Computed values

Q: What does DFT-PBE give for a (010) slab of In2AlPSb2 (Imm2) (8.8 Å film)?
A: The theoretical minimum direct band gap is 0.408 eV.

Task: estimate the rVV10 result for O_i^0 in Au (Fm-3m) (27-atom cell) (remark: doubtful).
Answer: N(E) within ~0.4 eV of E_F 0.249 states/eV per atom

Task: estimate the GFN1-xTB (tight binding) result for Sb_S (next to 3 Nb) in NbWS4 (P-6m2) (6.25% Sb).
Answer: N(E) within ~0.4 eV of E_F 0.586 states/eV per atom

Task: estimate the DFT-PBEsol result for Sb substituting for Se in Mg2HgS2Se (P3m1) (1 in 4).
Answer: substitution energy E_sub 1.56 eV

Q: What does DFT-PBE give for a (11-20) slab of W2MoTaN4 (P3m1) (5.8 Å film)?
A: The N(E) within ~0.2 eV of E_F is 0.550 states/eV per atom.

Q: What does DFT-r2SCAN give for Bi_Hf in Hf2Zr2C3N (R-3m) (1 in 8)?
A: The substitution energy E_sub is 7.19 eV.

Q: What does DFT-PBEsol give for a (001) slab of MoAlB MAB phase (10.8 Å film)?
A: The surface energy σ is 3.06 J m-2.

Task: estimate the DFT-PBEsol result for a (11-20) slab of B2NP (R3m) (8.7 Å film) (remark: doubtful: the gap is so narrow that the bands may be crossed or inverted).
Answer: theoretical minimum direct band gap 0.841 eV

Task: estimate the PBE+D4 result for a (101) film of CuO (about 8 Å thick).
Answer: N(E) within ~0.2 eV of E_F 0.695 states/eV per atom

Q: What does DFT (LDA) give for V_Zr^0 in ordered Hf0.5Zr0.5O2 (P-4m2) (24-atom cell)?
A: The theoretical widest band gap in the vicinity of the Fermi level is 3.422 eV and the theoretical electronic gap between occupied and empty levels is 0.000 eV.

Q: What does DFT-HSE06 give for a sheet of Cr2I2ClBr3?
A: The magnetic moment per atom is 0.75 Bohr magnetons per atom.

Q: What does r2SCAN+rVV10 give for V_Ge^0 in HfGe2Si3N8 (C2) (28-atom cell, from the pure elements) (remark: doubtful: it includes the strain energy of another functional's geometry)?
A: The formation energy is 5.77 eV.